Calculated properties

[CCSD(T)//ωB97X-D3(BJ)] gaseous Cu(NEt2), name: (diethylamido)copper (remark: not checked against measurements): vertical ionization energy = 6.89 eV, adiabatic ionization energy = 6.66 eV, vertical electron affinity = 0.73 eV, adiabatic electron affinity = 0.80 eV, anion vertical detachment energy = 0.92 eV
[PBE0-D3(BJ)//ωB97X-D3(BJ)] gaseous SbMe2(tBu), name: (tert-butyl)dimethylantimony (remark: not checked against measurements): vertical ionization energy = 7.90 eV, adiabatic ionization energy = 7.43 eV
[ωB97M-V//ωB97X-D3(BJ)] gaseous BPhCl2, name: dichloro(phenyl)borane (remark: not checked against measurements): vertical ionization energy = 9.50 eV, adiabatic ionization energy = 9.22 eV, vertical electron affinity = 0.45 eV, adiabatic electron affinity = 0.70 eV, anion vertical detachment energy = 0.83 eV
[ωB97M-V//ωB97X-D3(BJ)] gaseous Cr(C6H6), name: (benzene)chromium (remark: not checked against measurements): vertical ionization energy = 5.23 eV, adiabatic ionization energy = 5.02 eV, vertical electron affinity = 0.01 eV, adiabatic electron affinity (the anion is in loosely held pieces) = 0.63 eV, anion vertical detachment energy (the anion is in loosely held pieces) = 0.73 eV
[PBE0-D3(BJ)//ωB97X-D3(BJ)] gaseous SbMe2Ph, name: dimethyl(phenyl)antimony (remark: not checked against measurements): vertical ionization energy = 8.24 eV, adiabatic ionization energy = 7.54 eV
[PBE0-D3(BJ)//ωB97X-D3(BJ)] gaseous CoCp(PF3), name: (cyclopentadienyl)(trifluorophosphine)cobalt (remark: not checked against measurements): vertical ionization energy = 7.51 eV, vertical electron affinity = 0.41 eV, adiabatic electron affinity = 1.03 eV, anion vertical detachment energy = 1.83 eV
[r2SCAN-D4//ωB97X-D3(BJ)] gaseous Cr(CO)5(SMe2), name: pentacarbonyl(dimethyl sulfide)chromium (remark: not checked against measurements; the double hybrid and the other functionals disagree): vertical ionization energy = 7.69 eV, adiabatic ionization energy = 7.54 eV
[B2GP-PLYP-D3(BJ)//ωB97X-D3(BJ)] gaseous MgCp2(OH2), name: aquabis(cyclopentadienyl)magnesium (remark: not checked against measurements): vertical ionization energy = 7.51 eV, adiabatic ionization energy = 7.25 eV
[CCSD(T)//ωB97X-D3(BJ)] gaseous ZrF4(AsH3), name: (arsine)tetrafluorozirconium (remark: not checked against measurements): vertical ionization energy = 11.48 eV, adiabatic ionization energy (the cation is in loosely held pieces) = 9.57 eV, adiabatic electron affinity (the anion is in loosely held pieces) = 0.44 eV, anion vertical detachment energy (the anion is in loosely held pieces) = 2.04 eV
[ωB97M-V//ωB97X-D3(BJ)] gaseous SbMe2(NiPr2), name: (diisopropylamido)dimethylantimony (remark: not checked against measurements): vertical ionization energy = 7.37 eV
[CCSD(T)//ωB97X-D3(BJ)] gaseous AlBr3(py), name: tribromo(pyridine)aluminium (remark: not checked against measurements): vertical ionization energy = 9.82 eV, adiabatic ionization energy = 9.17 eV, vertical electron affinity = 0.93 eV, adiabatic electron affinity = 1.45 eV, anion vertical detachment energy = 1.72 eV
[CCSD(T)//ωB97X-D3(BJ)] gaseous AlF3(thf), name: trifluoro(tetrahydrofuran)aluminium (remark: not checked against measurements): vertical ionization energy = 12.07 eV, adiabatic ionization energy (the cation is in loosely held pieces) = 10.78 eV, adiabatic electron affinity (the anion is rearranged) = 1.17 eV, anion vertical detachment energy (the anion is rearranged) = 4.32 eV
[CCSD(T)//ωB97X-D3(BJ)] gaseous C2F5CH=CH2, name: 3,3,4,4,4-pentafluoro-1-butene: vertical ionization energy = 11.50 eV, adiabatic ionization energy = 11.07 eV
[ωB97M-V//ωB97X-D3(BJ)] gaseous ScCp2(SH), name: bis(cyclopentadienyl)(sulfanyl)scandium (remark: not checked against measurements): vertical ionization energy = 8.51 eV, adiabatic ionization energy = 7.90 eV, vertical electron affinity = 0.32 eV, adiabatic electron affinity = 0.60 eV, anion vertical detachment energy = 0.61 eV
[PBE0-D3(BJ)//ωB97X-D3(BJ)] gaseous Hf(NMe2)3(SMe), name: tris(dimethylamido)(methanethiolato)hafnium (remark: not checked against measurements): vertical ionization energy = 7.42 eV, adiabatic ionization energy = 7.04 eV
[CCSD(T)//ωB97X-D3(BJ)] gaseous SnF4(NH3), name: amminetetrafluorotin (remark: not checked against measurements): vertical ionization energy = 13.54 eV, adiabatic ionization energy (the cation is in loosely held pieces) = 10.71 eV, vertical electron affinity = 0.52 eV, adiabatic electron affinity = 1.34 eV, anion vertical detachment energy = 2.99 eV